Task: estimate the r2SCAN result for hexagonal Al17C18IrZr36 (P-6m2).
Answer: ρ_calc 5.54 g/cm³, signed distance to the hull of all other phases (positive above) 77 meV atom⁻¹, E_coh 6.43 eV/atom and electronic density of states at the Fermi level N(E_F) 0.34 per eV per atom

Task: estimate the r2SCAN result for tetragonal Mg2O4Pb (P4122).
Answer: ρ_calc 6.21 g/cm³ and E_coh 4.61 eV/atom

Task: estimate the r2SCAN result for hexagonal titanium cobalt antimonide (TiCoSb) (P-62m).
Answer: ρ_calc 7.86 g/cm³, signed distance to the hull of all other phases (positive above) 372 meV atom⁻¹, E_coh 4.27 eV/atom and electronic density of states at the Fermi level N(E_F) 0.56 per eV per atom

Task: estimate the r2SCAN result for NaB4N4H (P21/c).
Answer: ρ_calc 1.91 g/cm³, signed distance to the hull of all other phases (positive above) 89 meV atom⁻¹ and E_coh 5.80 eV/atom